| formula | symmetry | system | functional | remark | result |
|---|---|---|---|---|---|
| ScZnAlO4 | R3m | biaxially strained by -1.2% in the (0001) plane | DFT (PBEsol) | - | strain perpendicular to the (0001) plane 1.031 % |
| Ag11CuSn4 | Pmm2 | - | PET-MAD-S 1.6 (machine-learned potential) | - | cell volume per atom 18.5 Å³/atom |
| PdNi3GeSi | Pmma | - | WC | doubtful: it includes the strain energy of another functional's geometry | E_form -0.41 eV per atom |
| In5Ga3Te8 | C2 | - | PET-OMAD-S (machine-learned potential) | - | E_form -0.25 eV per atom |